With r2SCAN, we obtain for B on Ga's site next to a vacancy of Ga in wurtzite GaN (P63mc) (charge 0, C1 symmetry) (remark: the ground state's spin is unsure) a ⟨d(B–N)⟩ over 3 N neighbors of the defect B of 1.632 Å and a net spin magnetic moment of 3 μ_B. Calculations on B on Al's site next to a vacancy of N in wurtzite AlN (P63mc) (charge +2, Cs symmetry) with PBEsol at r²SCAN's lattice yield a ⟨d(B–N)⟩ over 3 N neighbors of the defect B of 1.526 Å.